substitutional fluorine impurity (F_O) in low-density (5.24 g cm⁻³) amorphous InGaZnO4, at an O site with original bond lengths of 1.80 and 1.87 Å (Ga–O) and 1.95 Å (Zn–O); HSE06 (remark: a learned potential made the glass; not checked against measurements; one site in one model; the ion has left its site, so it's more like an interstitial near a neutral vacancy); (+1/−1) defect level below the bottom of the conduction band -0.48 eV